DFT results

formula	space group	case	method	remark	result	measured
monoclinic BiBa2As5	Cm	-	GAM	doubtful: it includes the strain energy of another functional's geometry	formation energy -0.39 eV per atom	-
orthorhombic NaH3O2	Pbca	2D sheet, 1L nanosheet	optB88-vdW	-	mean electron effective mass 0.62 electron masses	-
(1 0 0) tetragonal WSnCdO6 surface	P42nm	thickness t = 9.7 Å	DFT-HSE06	-	mean distance to the nearest neighbour 1.919 Å; distance between the film's outermost nuclei 9.728 Å; shortest distance between two atoms 1.744 Å	-
Ga3AlP4	I-42m	Se substituting for P, 1 in 16	DFT-r2SCAN	-	lattice constant a 5.494 Å; lattice constant c 10.87 Å; mean distance from the doped site to its 4 nearest neighbours 2.528 Å; change in volume per atom 0.816 %	-
RbTbCdTe3	Cmcm	neutral Te vacancy (4-fold site), 36-atom cell	DFT-r2SCAN	not the ground state	calculated widest gap near the Fermi level 0.742 eV	-
tetragonal GaMnGe	P4/nmm	lead substituting for gallium (PbGa), sublattice concentration 1/8	DFT-HSE06	doubtful	net spin moment of the cell 31.13 μB	-
tetragonal GaPt6Y	P4/mmm	tin substituting for gallium (SnGa), sublattice concentration 1/4	r2SCAN+SOC	doubtful: it includes the strain energy of another functional's geometry	substitution energy 0.31 eV	-
(0 0 1) tetragonal Ru2Ta surface	I41/amd	thickness t = 18.0 Å	DFT-HSE06	-	density of states within about 0.2 eV of the Fermi level 0.621 states/eV per atom	-
(11-20) trigonal Al2Ga2NP3 surface	P3m1	thickness t = 9.2 Å	DFT-HSE06	-	calculated band gap 2.36 eV	-
hexagonal ZnCu3Mg2	P63/mmc	-	DFT-r2SCAN	-	lattice constant a 5.025 Å; lattice constant c 7.901 Å	-
HfNi2Si2	I4/mmm	Mo substituting for Ni, 1 in 10	r2SCAN+rVV10	-	substitution energy 2.00 eV	-
orthorhombic BiNa2Cs	Pmmn	neutral sodium-site vacancy (VNa), 32 atoms/cell	DFT-HSE06	-	calculated widest gap near the Fermi level 0.445 eV; calculated gap between filled and empty levels 0.000 eV	-
cubic CaF2 (calcium fluoride)	Fm-3m	lead substituting for calcium (PbCa), sublattice concentration 1/16	HSE12	-	calculated widest gap near the Fermi level 7.933 eV; calculated gap between filled and empty levels 7.933 eV	undoped CaF2 (Fm-3m): band gap = 12.2 eV
KCuO2	Cmcm	(100) surface, 4.5 Å film	HSEsol	-	calculated smallest direct gap 3.459 eV	-
(1 1 0) tetragonal RhCaN surface	P4/mmm	thickness t = 10.1 Å	DFT-PBEsol	-	work function 3.43 eV	-
cubic ordered Rb0.75K0.25H	Pm-3m	fluorine substituting for hydrogen (FH) (next to 2 K and 4 Rb), sublattice concentration 1/16	DD-RSH-CAM	-	calculated widest gap near the Fermi level 5.490 eV; calculated gap between filled and empty levels 5.490 eV	-
ScBiTe3	-	neutral Sc-on-Bi antisite in a sheet, 35-atom cell	WC	doubtful	ionization potential 5.96 eV	-
rhombohedral TeSe2	R-3m	2D sheet, 3-layer	HISS	-	calculated smallest direct gap 1.121 eV	-
monoclinic SnCaK2O4	P2/m	sulfur substituting for oxygen (SO) (next to 1 Ca and 2 Sn), sublattice concentration 1/16	r2SCAN+D3(BJ)	-	calculated widest gap near the Fermi level 2.688 eV; calculated gap between filled and empty levels 2.688 eV	-
monoclinic ZrKSe2F	P21/m	-	DFT-PBEsol	-	bulk modulus 27 GPa	-
Pd5CdP	P4/mmm	neutral Cd vacancy, 28-atom cell, from the pure elements	DFT-HSE06	doubtful: it includes the strain energy of another functional's geometry	formation energy 2.99 eV	-
(1 1 0) orthorhombic ZnCd2Se3 surface	Cmc21	thickness t = 4.1 Å	GAM	-	electron affinity 3.61 eV	-
TiNi5	Cmmm	(010) surface, 10.5 Å film	DFT-r2SCAN	-	density of states within about 0.2 eV of the Fermi level 1.085 states/eV per atom	-
tetragonal Pt9HfSc2	P4/mmm	neutral scandium-site vacancy (VSc), 24 atoms/cell	DFT-r2SCAN	-	density of states within about 0.4 eV of the Fermi level 0.672 states/eV per atom	-
monoclinic Ca6S5	C2/m	-	vdW-DF-cx	-	calculated widest gap near the Fermi level 1.873 eV; calculated gap between filled and empty levels 0.292 eV	-
rhombohedral Gd3MgO	R-3m	calcium substituting for magnesium (CaMg), sublattice concentration 1/6	DFT-PBEsol	-	substitution energy 1.12 eV	-
tetragonal PdMgSrGe2	I-4m2	indium substituting for palladium (InPd), sublattice concentration 1/5	DFT-HSE06	-	substitution energy 0.74 eV	-
Hf2ZrSiC4	P3m1	neutral Hf-on-Zr antisite, 32-atom cell, from the pure elements	DFT-HSE06	-	formation energy -0.10 eV	-
trigonal AlCr8Zr3	P3m1	neutral zirconium-site vacancy (VZr) (next to 12 Cr and 4 Zr), 36 atoms/cell	mBEEF	-	density of states within about 0.4 eV of the Fermi level 1.087 states/eV per atom	-
(0 1 0) orthorhombic BiNa2Rb surface	Pmmn	thickness t = 10.8 Å	DFT-PBEsol	-	ionization potential 2.80 eV	-
D022 titanium trialuminide	I4/mmm	tungsten substituting for titanium (WTi), sublattice concentration 1/9	rev-vdW-DF2	-	density of states within about 0.4 eV of the Fermi level 0.409 states/eV per atom	-
LaRh4Sn6	I-42m	-	rVV10	doubtful: it includes the strain energy of another functional's geometry	formation energy -0.53 eV per atom	-